r²SCAN gives K on Ge's site in alpha-quartz GeO2 [P3121] (remark: this charge state isn't settled) a distance from the K atom to its nearest neighbour, O (charge +3) of 2.57 Å, a displacement of the K atom from the lattice site (charge +3) of 1.61 Å, a distance from the K atom to its nearest neighbour, O (charge +2) of 2.48 Å, a displacement of the K atom from the lattice site (charge +2) of 1.73 Å, a distance from the K atom to its nearest neighbour, O (charge 0) of 2.58 Å and a displacement of the K atom from the lattice site (charge 0) of 1.21 Å.
r²SCAN gives an interstitial potassium atom (K<sub>i</sub>) in hafnium silicate [I4<sub>1</sub>/amd] (remark: this charge state isn't settled) a distance from the K atom to its nearest neighbour, O (charge -3) of 2.18 Å.